formula	space group	system	method	remark	result
HfTa$_3$CN$_3$	Pm-3m	same cell size and shape as HfZr$_3$CN$_3$	r2SCAN	-	DOS within ~0.2 eV of E$_F$ 0.447 states/eV per atom
CaSn$_2$Sb (calcium tin antimonide)	P4/mmm	-4.5% (001) biaxial strain, out-of-plane dimension fixed	r2SCAN+D3(BJ)	-	DOS within ~0.2 eV of E$_F$ 0.444 states/eV per atom; average in-plane stress (tensile positive) -7.169 GPa
Nb3AlC	Pm-3m	-	LAK	-	DOS within ~0.2 eV of E$_F$ 1.318 states/eV per atom
Fe$_2$Si (iron silicide)	P-3m1	-	LDA	-	DOS within ~0.2 eV of E$_F$ 0.692 states/eV per atom; spin polarisation in the vicinity of the Fermi level 31.88 %; largest on-site spin moment 2.359 μB
Ta$_2$Hf$_5$ intermetallic	I4/mmm	-	HISS	-	DOS within ~0.2 eV of E$_F$ 0.962 states/eV per atom
Heusler MnFe$_2$Ga	-	-	LDA	not the ground state	DOS within ~0.2 eV of E$_F$ 0.553 states/eV per atom; Fermi-surface average of v$_F$ 1.325 10⁵ m/s; spin polarisation in the vicinity of the Fermi level 77.19 %; largest on-site spin moment 2.126 μB
PtAg3	Pm-3m	-1% biaxial strain in the (111) plane	r2SCAN+SOC	-	DOS within ~0.2 eV of E$_F$ 0.298 states/eV per atom; Fermi-surface average of v$_F$ 9.035 10⁵ m/s; E$_{strain}$ 2.366 meV atom⁻¹; average in-plane stress (tensile positive) -2.397 GPa
SrYAl$_4$ intermetallic	F-43m	-	HSE12s+SOC	-	DOS within ~0.2 eV of E$_F$ 0.477 states/eV per atom
Ti$_2$W$_3$N$_5$ (titanium tungsten nitride)	P-6m2	-	PBEsol	-	DOS within ~0.2 eV of E$_F$ 0.304 states/eV per atom
TiMnSb	P4/nmm	-	HSE06	-	DOS within ~0.2 eV of E$_F$ 0.263 states/eV per atom
Y$_2$SnN$_2$ (yttrium tin nitride)	I4/mmm	-	r2SCAN	-	DOS within ~0.2 eV of E$_F$ 0.143 states/eV per atom; Drude plasma energy ħω_p averaged over directions 4.228 eV; Drude plasma frequency for light polarized in the basal plane 5.073 eV; in-plane ρλ product 17.99 10⁻¹⁶ Ω m²; ρλ along the c-axis 222.7 10⁻¹⁶ Ω m²
Zr$_2$TaNbGe$_2$ (zirconium tantalum niobium germanide)	Immm	(001) plane strained biaxially by -1.5%	r2SCAN	-	DOS within ~0.2 eV of E$_F$ 0.434 states/eV per atom; E$_{strain}$ 8.860 meV atom⁻¹; average in-plane stress (tensile positive) -5.322 GPa
SrCa$_2$LiN (strontium calcium lithium nitride)	P4/mmm	-	LAK	-	DOS within ~0.2 eV of E$_F$ 0.662 states/eV per atom
Zr$_4$O$_2$SbS	P-6m2	same cell size and shape as Zr$_4$C$_2$SbS	r2SCAN+SOC	-	DOS within ~0.2 eV of E$_F$ 0.595 states/eV per atom
ZrPd$_3$Au$_2$ intermetallic	Cmmm	(001) plane strained biaxially by -2%	HSE06	-	DOS within ~0.2 eV of E$_F$ 0.289 states/eV per atom; E$_{strain}$ 9.569 meV atom⁻¹; average in-plane stress (tensile positive) -4.843 GPa
ordered Hf$_{0.5}$Ti$_{0.5}$Se$_2$	P2/m	(100) plane strained biaxially by -1%	r2SCAN	-	DOS within ~0.2 eV of E$_F$ 0.101 states/eV per atom
BeCu$_2$PbTe$_4$ (beryllium copper lead telluride)	I-4	-	PBEsol	-	DOS within ~0.2 eV of E$_F$ 0.314 states/eV per atom; Hill shear modulus 18.75 GPa; Hill-averaged Young's modulus 50.27 GPa; elastic modulus C$_{11}$ 69.16 GPa; elastic modulus C$_{12}$ 45.05 GPa; elastic modulus C$_{13}$ 43.75 GPa
ordered ZrS$_{1.5}$Te$_{0.5}$	P3m1	(0001) plane strained biaxially by -0.5%	rVV10	-	DOS within ~0.2 eV of E$_F$ 0.270 states/eV per atom; E$_{strain}$ 0.452 meV atom⁻¹; average in-plane stress (tensile positive) -0.573 GPa
ScRhNiIn intermetallic	F-43m	-	vdW-DF-cx	-	DOS within ~0.2 eV of E$_F$ 0.757 states/eV per atom; Fermi-surface average of v$_F$ 4.100 10⁵ m/s
CaIrSn	P4/nmm	-1.5% biaxial strain in the (001) plane	HSE06	-	DOS within ~0.2 eV of E$_F$ 0.412 states/eV per atom; E$_{strain}$ 5.965 meV atom⁻¹; average in-plane stress (tensile positive) -2.785 GPa
ZrCdGa$_2$ intermetallic	P4/mmm	at a pressure of 1.5 GPa	PBEsol	-	DOS within ~0.2 eV of E$_F$ 0.295 states/eV per atom; Fermi-surface average of v$_F$ 7.618 10⁵ m/s
Zr$_2$Ag$_3$Ge (zirconium silver germanide)	Pmm2	-	PBEsol	-	DOS within ~0.2 eV of E$_F$ 0.400 states/eV per atom; Hill shear modulus 41.98 GPa; Hill-averaged Young's modulus 113.4 GPa; Poisson's ratio from the Hill-averaged bulk and shear moduli 0.350; speed of sound (longitudinal, polycrystalline) 4.514 km s⁻¹; polycrystalline shear wave velocity 2.167 km s⁻¹
ordered Hf$_{0.5}$Ti$_{0.5}$Al$_2$	F-43m	-	r2SCAN	-	DOS within ~0.2 eV of E$_F$ 0.338 states/eV per atom; ρ$_{0λ}$ averaged over transport directions 70.18 10⁻¹⁶ Ω m²
Ta$_2$GaC (tantalum gallium carbide)	R-3m	-	HSE06	-	DOS within ~0.2 eV of E$_F$ 0.368 states/eV per atom; Fermi-surface average of v$_F$ 6.038 10⁵ m/s
RuPtO$_4$ (ruthenium platinum oxide)	Cmmm	(001) plane strained biaxially by -2.4%	r2SCAN+SOC	-	DOS within ~0.2 eV of E$_F$ 0.569 states/eV per atom; E$_{strain}$ 17.22 meV atom⁻¹; average in-plane stress (tensile positive) -11.11 GPa
GeNb$_3$C$_3$Sn	Pmm2	(001) plane strained biaxially by +1%	LDA	-	DOS within ~0.2 eV of E$_F$ 0.511 states/eV per atom
Sc$_4$AsSe$_3$	Cmmm	(001) plane strained biaxially by +2%	PBEsol	-	DOS within ~0.2 eV of E$_F$ 0.470 states/eV per atom; E$_{strain}$ 7.530 meV atom⁻¹; average in-plane stress (tensile positive) 3.025 GPa
FeB-type MnB	-	-	optB88-vdW	-	DOS within ~0.2 eV of E$_F$ 0.582 states/eV per atom; spin polarisation in the vicinity of the Fermi level 34.44 %; largest on-site spin moment 1.899 μB
BaZn$_2$GeAs	I4mm	-	PBEsol	-	DOS within ~0.2 eV of E$_F$ 0.359 states/eV per atom; Drude plasma energy ħω_p averaged over directions 3.908 eV; Drude plasma frequency for light polarized in the basal plane 3.078 eV; c-axis Drude plasma frequency 5.184 eV; ρ$_{0λ}$ averaged over transport directions 21.56 10⁻¹⁶ Ω m²; in-plane ρλ product 30.30 10⁻¹⁶ Ω m²
TiNiP (titanium nickel phosphide)	P6$_3$/mmc	-	LDA (VWN)	-	DOS within ~0.2 eV of E$_F$ 0.715 states/eV per atom
VWGe$_4$ (vanadium tungsten germanide)	C2/m	-	PBEsol	-	DOS within ~0.2 eV of E$_F$ 0.377 states/eV per atom; Hill shear modulus 134.1 GPa; Hill-averaged Young's modulus 318.2 GPa; Poisson's ratio from the Hill-averaged bulk and shear moduli 0.187; speed of sound (longitudinal, polycrystalline) 5.910 km s⁻¹; polycrystalline shear wave velocity 3.668 km s⁻¹
Ta$_3$PtN (tantalum platinum nitride)	Pmmm	-	r2SCAN	-	DOS within ~0.2 eV of E$_F$ 0.622 states/eV per atom